Computed values

Crystal  System  Method  Remark  Result
α-cristobalite SiO2(101) with 4.9 single silanols per nm²  band of the antisymmetric Si-O stretch of O bonded to C and Si (mixed with the skeletal bend at Si bonded to C and three O; one mode per cell) at the reacting site after the step O-H* + Si(nPr)(OMe)3 → O-Si(nPr)(OMe)2* + MeOH, 1.6 nm² cell  r²SCAN+rVV10  not checked against measurements; the product may have lower forms  infrared intensity (per cell, field normal to the surface) 0.6 km/mol
otherwise H-covered Si(001)-2×1  band of the Ge-Si stretch of SiH3 bonded to Ge (mixed with the motion of the slab's own bonds; one mode per cell) at the reacting site after the step Si2H6(g) → SiH3* + SiH3* (at neighbouring atoms of two dimers in one row (bare Si and bare Ge)), 2.4 nm² cell  DFT (PBEsol)  not checked against measurements; the product may have lower forms; less sure, as it couples to atoms that were held; rough, from few k-points  infrared intensity (per cell, summed over both in-plane directions) 0.5 km/mol